## indium gallium telluride InGaTe2 [R-3m, No. 166]
r2SCAN meta-GGA results
density of states within about 0.2 eV of the Fermi energy: 0.423 states/eV per atom
mean Fermi speed: 8.661 10⁵ m/s

## Ge2Sb2Se5 [P-3m1, No. 164], isolated sheet, 1 monolayer
rSCAN results
CBM depth below vacuum: 4.60 eV

## δ′-dititanium nitride, neutral O interstitial (O_i), 30-atom host supercell
DFT (PBEsol) results
maximum atomic displacement in the host lattice: 0.057 Å

## MoSeTe [Cm, No. 8], isolated sheet, 1 monolayer
HSE06@PBE results
theoretical bandgap: 1.75 eV